| compound | symmetry | system | theory | density [g/cm^3] | cohesive energy [eV per atom] | D(EF) [per eV per atom] |
|---|---|---|---|---|---|---|
| MgRu2P | Cmcm | no spin | r²SCAN | 7.65 | 4.90 | 0.431 |